Task: estimate the DFT (PBEsol) result for the tetragonal Cu1 La1 Ni1 Si2 (100) surface in P4/nmm (6.1-Å-thick slab).
Answer: surface energy 1.63 J m⁻²

Task: estimate the r2SCAN meta-GGA result for the Ni_Co^0 defect in orthorhombic Co1 Ni2 Rb2 S4 in Fmmm (supercell size: 36 atoms, reference: pure elements).
Answer: formation energy -0.30 eV

Q: What does HSE06 hybrid DFT give for the (11-20) surface of LiZrSe2 in P-3m1 (11.0 Å film)?
A: The computed electronic band gap is 0.00 eV.

Task: estimate the r²SCAN+SOC result for the tetragonal Ge1 La4 Mg3 (110) surface in P4/mmm (8.3-Å-thick slab).
Answer: E_vac − EF 3.24 eV

Q: What does PET-OMAD-S (machine-learned potential) give for the hexagonal Pt2 Si1 Sr1 (11-20) surface in P6222 (10.3-Å-thick slab)?
A: The surface energy is 1.43 J m⁻².

Task: estimate the PET-OMat-S (machine-learned potential) result for tetragonal As1 La1 Pt1 in I41md.
Answer: E_f -1.30 eV/atom

Task: estimate the PBEsol+DMFT result for tetragonal La2 Pt3 Si4 V1 in P-4m2.
Answer: max. long-lived d moment (PM state) 1.542 μ_B and largest instantaneous d-shell magnetic moment 2.406 μ_B

Q: What does PET-OMAD-S (machine-learned potential) give for the rhombohedral Al6 Cu1 La2 Si4 (10-11) surface in R-3m (10.8-Å-thick slab)?
A: The surface energy is 1.11 J m⁻².

Q: What does GAM give for a (110) film of MnAu2Zn (about 9 Å thick)?
A: The average DOS within approximately ±0.2 eV of the Fermi level is 0.445 states/eV per atom, the spin polarisation near the Fermi level is -15.76 % and the largest local magnetic moment (spin contribution) is 4.264 μ_B.

Task: estimate the HSE06 hybrid DFT result for a neutral H interstitial in YSc2Zn in P4mm (32-atom cell, from the pure elements) (remark: doubtful: it includes the strain energy of another functional's geometry).
Answer: formation energy -1.23 eV

Task: estimate the HSE06 hybrid DFT result for the In_As^0 defect (site 3 of 8) in monoclinic Al3 As8 In5 in Pm (cell size N_atoms = 32).
Answer: computed HOMO-LUMO gap 0.000 eV

Task: estimate the PET-MAD-S 1.6 (machine-learned potential) result for rhombohedral Ga1 S4 Se3 Ta4 Te1 in R3m.
Answer: E_f -0.99 eV/atom

Q: What does B3LYP give for the V_In^0 defect (site 2 of 3) in rhombohedral Al3 Ga1 In3 N7 in R3m (cell size N_atoms = 42)?
A: The computed maximum gap around the Fermi energy is 0.882 eV, the computed HOMO-LUMO gap is 0.882 eV, the total spin magnetic moment of the cell is 3 μ_B and the largest local magnetic moment (spin contribution) is 0.661 μ_B.

Task: estimate the HSE06 hybrid DFT result for orthorhombic Cu3 Na1 S2 Te2 Zr1 in Cmm2.
Answer: computed electronic band gap 2.28 eV

Task: estimate the MACE-MPA-0+D3(BJ) (machine-learned potential) result for the As_Ga^0 defect (site 4 of 6) in trigonal As1 Ga3 P2 in P3m1 (supercell size: 48 atoms, reference: pure elements).
Answer: formation energy 1.75 eV

Q: What does vdW-DF give for SrCa3Mg in Pm-3m?
A: The average DOS within approximately ±0.4 eV of the Fermi level is 1.069 states/eV per atom.